{"formula": "interstitial B beneath the Si-terminated (011) surface of MnP-type RhSi", "case": "lattice parameters ordered b < a < c, 1.3 atoms nm⁻² B, minimum-energy site 2.15–4.3 Å into the slab", "xc": "rev-vdW-DF2", "B z-coordinate relative to the top atoms of the clean slab (positive towards vacuum) [angstrom]": -4.37, "nearest-neighbor B–Si distance [angstrom]": 2.13, "nearest-neighbor B–Rh distance [angstrom]": 2.15, "QTAIM charge of B [e]": -0.30}